| Crystal | Case | Method | Result |
|---|---|---|---|
| gaseous BrF5⁺ | doublet, cation of: bromine pentafluoride | ωB97X-D3(BJ) | Hirshfeld charge on Br 1.00 e; Hirshfeld q_min(F) -0.01 e; most positive Hirshfeld charge on a single F atom 0.04 e; Hirshfeld spin density on Br 0.28; least positive Hirshfeld spin population of any fluorine atom -0.02; max. Hirshfeld spin on any one F atom 0.18 |
| gaseous BrO2⁺ | singlet, cation of: bromine dioxide | ωB97X-D3(BJ) | Hirshfeld charge on Br 0.99 e; Hirshfeld charge on each O atom 0.01 e |
| gaseous C6H5Br⁻ | doublet, anion of: bromobenzene | ωB97X-D3(BJ) | Hirshfeld charge on Br -0.66 e; stockholder (Hirshfeld) charge on the C atom that carries no H -0.10 e; lowest sum of Hirshfeld atomic charges over one CH group -0.06 e; most positive CH group charge (Hirshfeld) -0.04 e; Hirshfeld spin density on Br 0.26; Hirshfeld-integrated spin density on the C atom without attached H 0.60 |
| gaseous BrF2 | name: bromine difluoride | ωB97X-D3(BJ) | Hirshfeld charge on Br 0.40 e; Hirshfeld charge on each F atom -0.20 e; Hirshfeld spin density on Br 0.60; Hirshfeld N_α − N_β for each F atom 0.20 |
| gaseous BrF4⁻ | singlet, anion of: bromine tetrafluoride | ωB97X-D3(BJ) | Hirshfeld charge on Br 0.42 e; Hirshfeld charge on each F atom -0.35 e |
| gaseous BrF5⁻ | doublet, anion of: bromine pentafluoride | ωB97X-D3(BJ) | Hirshfeld charge on Br 0.57 e; Hirshfeld q_min(F) -0.34 e; most positive Hirshfeld charge on a single F atom -0.31 e; Hirshfeld spin density on Br 0.36; least positive Hirshfeld spin population of any fluorine atom 0.04; max. Hirshfeld spin on any one F atom 0.49 |